Calculated properties

When Nb_W in TaWS4 (tantalum tungsten sulfide) [P-6m2] (1/4 substitution) is calculated with r²SCAN+rVV10, the mean density of states in a window of roughly ±0.4 eV centred on E_F is 0.437 states/eV per atom.
When Sn_Al (next to 2 Co and 6 Fe) in FeCoAl2 intermetallic [Pmma] (1/16 substitution) is calculated with r²SCAN+rVV10 (remark: doubtful: the run may have ended in a false, metastable or unconverged electronic or spin state), the mean density of states in a window of roughly ±0.4 eV centred on E_F is 0.500 states/eV per atom, the spin polarization around the Fermi energy is -23.49 %, the total spin magnetic moment of the cell is 7.355 Bohr magnetons and the maximum local spin moment is 1.956 Bohr magnetons.
When the (100) surface plane of BeZnSn2As4 (beryllium zinc tin arsenide) [I-4] (8.6 Å thin film) is calculated with HISS+SOC, the ionization potential (IP) is 5.24 eV.
We ran PBEsol+DMFT on SrCaPd2O6 (strontium calcium palladium oxide) [Amm2] and found that its largest long-lived d-shell local moment in the paramagnetic state is 0.043 Bohr magnetons and its max. instantaneous d moment is 1.117 Bohr magnetons.